Calculated properties

TiSi2 (space group Cmcm), random substitution of titanium by silicon, 6.1 per 100 lattice sites, or 18% of the Ti sites by r2SCAN on PBEsol geometries (remark: many defects may have changed form on relaxing) => estimated relative weight of Ti states in the Fermi-level PDOS 73 %, estimated relative weight of Si states in the Fermi-level PDOS 27 %
amorphous oxide with a metal composition of In:Ga:Zn = 3:1:1, O atom (bonded to 3 In and 1 Zn at 1.97 to 2.51 Å), defect-free, quenched sample 1 by LAK on r2SCAN geometries (remark: such values missed their lab check; a learned potential made the glass; the sign means little, as η is near 1) => electric quadrupole coupling constant C_Q of the O-17 nucleus -2.22 MHz
clean W(110), (cyclopentadienyl)tris(dimethylamido)hafnium adsorbed on a full inhibitor layer of aniline (bound by aniline → C6H6N* + ½ H2; 2.0 per nm²), 1.48 nm² cell by optB88-vdW//r2SCAN+rVV10 (remark: not checked against measurements; its electronic state is in doubt) => molecular E_ads, negative for exothermic adsorption -1.22 eV
ZnInGaO4 (space group R3m), As on Ga's site, ordered model, neutral by GGA-PBEsol => distance between As and its 5th closest O neighbour 2.05 Å, bond-stretching force constant k between As and its 5th closest O atom 1.4 eV/Å²
surface-chlorinated monoclinic HfO2(-111) (Cl coverage: 9.2 atoms/nm²), reaction Hf* + 4 Cl* + THF(g) → Hf vacancy + HfCl4(THF)(g) at a top Hf atom (originally bonded to 4 O and 3 Cl), 1.31 nm² cell by r2SCAN+rVV10 (remark: not checked against measurements; includes the strain of a crowded layer; may include a rearrangement of the surface) => energy of the overall reaction per atom removed 0.52 eV
diamond-cubic Ge (space group Fd-3m), hydrogen-nitrogen pair (H_i–N_Ge), in its lowest form at each charge by DD-r2SCAN => P_min (q = 0), lowest principal value of the elastic dipole tensor Pij (P > 0 for expansion) -11.0 eV, intermediate principal elastic dipole component, charge 0 (sign convention: positive = expansive) -11.0 eV, P1 in the 0 charge state (elastic dipole principal values ordered P1 ≥ P2 ≥ P3, positive for dilatation of the crystal) 7.6 eV
wurtzite Al0.67Sc0.33N with Zn on 2.08% of the cation sites and Si on 2.08% of the cation sites, stress-free, one quasi-random Al30Sc16SiZnN48 cell by r2SCAN+rVV10 (remark: not checked against measurements) => unit-cell parameter a 3.259 Å, unit-cell parameter c 5.002 Å
anatase TiO2 supercell of 8 formula units with 2 Ti replaced by Y and 2 H added interstitially, lowest arrangement found, stress-free by GGA-PBEsol (remark: the same calculation in r2SCAN+rVV10 missed its lab check; the anatase cell is partly reconstructed; these methods wrongly put other TiO2 phases below rutile) => energy with the rutile phase taken as zero -83.3 meV per formula unit
one N atom replacing one O atom in amorphous In-Zn oxide (In:Zn atomic ratio 1:5), at an O site originally bonded to Zn at 1.95 Å, Zn at 1.96 Å, Zn at 1.96 Å, Zn at 2.01 Å by HSE06 (relaxed in HSE06) (remark: a learned potential made the glass; not checked against measurements, and a related check on crystals missed; the RPA puts such levels lower in energy; one site in one model) => transition level ε(+1/−1) measured down from the CBM 0.62 eV
amorphous oxide with a metal composition of In:Ga:Zn = 3:1:2, O atom (neighbours Zn at 2.00 Å (which has 4 O), In at 2.15 Å (5 O), In at 2.19 Å (5 O), In at 2.20 Å (6 O)), defect-free, quenched sample 2, 1 eV broadening, energy scale calibrated to ZnO's measured peak by r2SCAN with a full core hole (remark: such values missed their lab check; a learned potential made the glass) => oxygen K-edge XAS onset (0.25 Mb cross-section threshold) 531.93 eV, O K-edge XAS centroid (528–548 eV) 538.29 eV, energy of the 1st of 2 peaks in the oxygen K-edge X-ray absorption spectrum 534.0 eV, energy of the 2nd of 2 peaks in the O K-edge XANES 538.0 eV
V_O near the a-Al2O3/a-InGaZnO4 interface, 6.6 Å into the amorphous InGaZnO4 from interface 2, at a site bonded to 2 Ga + 1 In + 1 Zn, Fermi level at the VBM of amorphous InGaZnO4, against O2 molecules by r2SCAN meta-GGA (remark: one site in one model; includes a wider rearrangement of the stack; not converged with the cell's size; not checked against measurements) => formation energy, charge state +1 1.93 eV, formation energy, charge state 0 3.33 eV
c-Si (Fd-3m) at a substitutional Te doping level of 7.7×10²⁰ cm⁻³ (atomic fraction 1.56%), periodic array of neutral dopants, at the undoped r2SCAN lattice, no spin-orbit coupling by HSE06 on r2SCAN geometries (remark: not checked against measurements) => εF − εc for the undoped host with a jellium background at matched electron concentration 0.363 eV
gas-phase ion-pair formation e⁻ + GaCl3(NCMe) → GaCl2(NCMe)⁺ + Cl⁻ + e⁻, NCMe: acetonitrile by PBE0-D3(BJ)//ωB97X-D3(BJ) (remark: not checked against measurements) => thermochemical onset at 0 K 7.16 eV
rearranged clean β-Ga2O3(010) + 5.1 adsorbed HF per nm², 1.37 nm² cell by RPBE//r2SCAN+rVV10 (remark: a rebuilt layer, which a real surface needn't reach) => vacuum-level shift ΔE_vac from the unmodified surface, with the slab-interior potential as reference -0.06 eV
a 2-atom Cu cluster on bare AlN(10-10), lowest form found, unreacted with the surface by GGA-PBEsol (remark: the same calculation in r2SCAN+rVV10 missed its lab check; the flat form isn't level) => binding energy per atom relative to isolated adatoms (positive = bound) 0.50 eV, E_(N−1) + E1 − EN (adsorbed clusters and isolated adatom) 0.99 eV, formation energy per atom relative to the bulk metal 1.19 eV, average energy per atom needed to remove all atoms of the cluster from the surface to vacuum as free atoms 2.89 eV
an isolated pair of neutral Al and Zn atoms, lowest electronic state found, relative to the separate atoms by scalar-relativistic MP2 (remark: not checked against measurements) => E_int at R = 1.1 Å 38.88 eV, E_int at R = 1.2 Å 26.19 eV, E_int at R = 1.3 Å 18.06 eV, E_int at R = 1.4 Å 12.61 eV, E_int at R = 1.5 Å 8.867 eV, E_int at R = 1.6 Å 6.165 eV
bond scission in adsorbed SiHF2 yielding SiF2* + H* on the Ni/Si termination of NiSi(010) (Miller indices for b < a < c) by r2SCAN+rVV10//rev-vdW-DF2 (remark: not checked against measurements) => surface reaction energy ΔE, each adsorbate in its own cell -0.54 eV
gas-phase dissociation SiMe(OMe)2⁻ → SiMe(OMe)⁻ + OCH3 by ωB97M-V//ωB97X-D3(BJ) (remark: not checked against measurements) => reaction energy for dissociation at 0 K 4.38 eV
transition structure for Co(CH2CHCH2)(SiH3)2(CO)2 formation from Co(CH2CHCH2)(CO)2 and Si2H6 by gas-phase oxidative addition, singlet path by ωB97X-D3(BJ) => unsigned imaginary frequency νi 184 1/cm, overall charge on the first reactant's atoms by Hirshfeld (stockholder) partitioning 0.04 e
ion-pair production in the gas phase (e + GeH2 → GeH⁺ + H⁻ + e) by PBE0-D3(BJ)//ωB97X-D3(BJ) (remark: not checked against measurements) => thermochemical onset at 0 K 10.07 eV
α-Al2O3 (space group R-3c), nitrogen substituting for oxygen (N_O), in its lowest form at each charge by DD-r2SCAN (remark: not checked against measurements) => relaxation volume for q = -1, EF at the VBM 3.2 Å3, relaxation volume ΔV_rel of the -1 charge state, Fermi energy at the conduction band edge -4.8 Å3, change in formation energy per unit tensile biaxial strain in the (001) plane for charge state -1 with the Fermi level at the valence band maximum -178 meV/%, strain sensitivity of the defect formation energy under [100] uniaxial tensile stress, signed minimum over orientations (q = -1, Fermi level at VBM) -68 meV/%, max ∂E_form/∂ε for [100] uniaxial stress, tension positive, maximum taken over orientations, charge state q = -1, εF = VBM -52 meV/%
amorphous In-Ga-O with In:Ga = 1:1, In atom (with a share of the trapped electrons; neighbours O at 2.08, 2.14 and 2.16 Å; nearest metal In at 2.73 Å; 2.53 Å from the defect) at interstitial H (charge -1; as a hydroxyl; nearest metals Ga at 2.3 Å, In at 2.5 Å, In at 2.8 Å, In at 3.1 Å and In at 3.4 Å) by HSE06 ΔSCF on r2SCAN geometries (remark: not checked against measurements; a learned potential made the glass; metals trap two of the electrons, and in HSE06 such forms are almost never as stable as charge +1; includes a lasting rearrangement of the glass; without the cell's charged background, about 0.2 eV higher per unit of positive charge) => In 3d core-level binding energy shift relative to the In average in the defect-free film -0.85 eV
the reaction WO2I2* → WOI2* + O* on Si-terminated tetragonal WSi2(112) by rev-vdW-DF2 (remark: this method missed its lab check; the surface itself rearranges; an earlier saddle may be higher; no saddle was found on the path) => maximum energy along the proposed reaction path, relative to the adsorbed reactant 0.43 eV, highest energy on the proposed pathway, relative to the vapor-phase reactant -2.71 eV
a-Ta2O5 with a surface OH coverage of 4.7 per nm², (1-ethyl-1,4-cyclohexadiene)(ethylbenzene)ruthenium adsorbed, 1.27 nm² cell by transition-state theory on rev-vdW-DF2//r2SCAN+rVV10 (remark: not checked against measurements; one patch of a glass that a learned potential made; the slab has a lower form) => molecular desorption activation energy from the local Arrhenius slope at 250 °C 1.13 eV, log10 of the molecular desorption rate constant in s⁻¹ at 150 °C 5.0, log10 of the molecular desorption rate constant in s⁻¹ at 250 °C 7.6, log10 of the molecular desorption rate constant in s⁻¹ at 350 °C 9.4, log10 of the molecular desorption rate constant in s⁻¹ at 450 °C 10.6